Calculated properties

PBEsol run on Ti2NbMo3 (C2, No. 5), iron-for-molybdenum substitution (next to 6 Mo, 4 Nb and 4 Ti), 1 out of 12 finished: near-Fermi-level density of states (DOS, window half-width ≈ 0.4 eV) = 0.941 states/eV per atom
r2SCAN run on MgMoN2 (P6_3/mmc, No. 194), gold-for-magnesium substitution, 1 out of 8 finished: substitution energy E_sub = 7.25 eV